DFT results

CsYCdBr6 in P312 | DFT (r2SCAN) | lattice constant a: 7.225 angstrom | length of lattice vector c: 8.183 angstrom
Zn2HgPbTe4 in Pmm2, orthorhombic, neutral native Pb interstitial (Pb_i), 32-atom cell | CAM-B3LYP | calculated maximum bandgap in the neighbourhood of the Fermi energy: 3.530 eV | calculated E_gap (HOMO-LUMO): 3.530 eV
Al2Ga2P3As in P1, triclinic, neutral P on the As site (PAs) (next to 2 Al and 2 Ga), 32-atom cell | DFT (r2SCAN) | average outward displacement of the defect's nearest neighbors: -0.061 angstrom | largest host-atom relaxation distance: 0.067 angstrom
SnTa8 in I4/mmm, tetragonal | DFT (LDA) | DOS within ~0.2 eV of EF: 1.067 states/eV per atom
La3Pt2Si4 in C2/m, (110) surface, 7.8 Å film | DFT (LDA) | DOS within ~0.2 eV of EF: 0.679 states/eV per atom
InSiTe3 in P-31m, trigonal, Rh-for-In substitution (RhIn), 1 in 6 | r2SCAN+rVV10 | ΔE_sub: 0.08 eV
NbRu6Al5 in Immm | DFT-PBEsol | B0: 229 GPa
Al3PO7 in R3m, neutral O vacancy (3-fold site), 33-atom cell, from the pure elements | OFR2 | E_f: 6.92 eV
In3Al2P3Sb2 in R3m, (11-20) surface, 4.2 Å film | DFT (r2SCAN) | calculated VBM–CBM gap: 1.89 eV
Ca2Sr5 in C2/c, monoclinic | PET-OMAD-S (machine-learned potential) | formation energy from the elements: 0.02 eV per atom
Au4GaSnSb2 in I4/mmm, (100) surface, 11.2 Å film | HISS | calculated VBM–CBM gap: 0.00 eV
BiFe2Ba3O9 in P-3m1, trigonal | PBEsol+DMFT | long-time d-shell moment in the paramagnet (maximum over sites): 4.177 Bohr magnetons | largest instantaneous d-electron local moment: 4.282 Bohr magnetons
Tl2MgSiTeSe3 in Cm, monoclinic | AM05 | cell volume per atom: 28.2 Å3/atom
Co2CaSi2, (100) surface slab, about 10 Å thick, with Pd for the outermost Co | HISS | DOS within ~0.2 eV of EF: 0.344 states/eV per atom
Al2Ti6N in P-3m1, trigonal, Ge-for-Al substitution (GeAl), 1 in 6 | BEEF-vdW (remark: doubtful: it includes the strain energy of another functional's geometry) | ΔE_sub: -0.44 eV
tetragonal CsAuBr3 perovskite in I4/mmm, (100) surface, 7.6 Å film | WC | electron affinity: 5.06 eV
Fe3Si in P63/mmc, (0001) surface, 8.1 Å film | DFT (r2SCAN) | DOS within ~0.2 eV of EF: 0.727 states/eV per atom | electron spin polarization in an energy window around EF: -34.97 % | highest spin magnetic moment among all atomic sites: 2.794 Bohr magnetons
MoW2N3 in C2, monoclinic, neutral N-site vacancy (VN), 36-atom cell, from the pure elements | DFT (r2SCAN) | E_f: 0.09 eV
(10-10)-oriented Sn6CuAu3Pd2 surface in P-3m1, trigonal, 7.2 Å film | hybrid DFT (HSE06) | DOS within ~0.2 eV of EF: 0.392 states/eV per atom
(100)-oriented ZnHg3CdTe5 surface in Imm2, orthorhombic, 4.5 Å film | hybrid DFT (HSE06) | E_surf: 0.13 J/m²
NbRbS3 in Cm, monoclinic, Bi-for-S substitution (BiS) (site 3 of 4), 1 in 18 | PET-OMat-S (machine-learned potential) | ΔE_sub: 1.82 eV
half-Heusler RhHfAs | DFT (r2SCAN) | longitudinal sound velocity vl (polycrystalline): 4.823 km/s | transverse wave speed cT in a polycrystalline solid: 2.399 km/s | Debye temperature from elastic constants: 304.0 K
La6RhTe2 in P-62m, Br substituting for Te, 16.7% Br | mBEEF | DOS within ~0.4 eV of EF: 1.004 states/eV per atom
Al7Ag5 in Cmmm, orthorhombic | MS1 | DOS within ~0.4 eV of EF: 0.303 states/eV per atom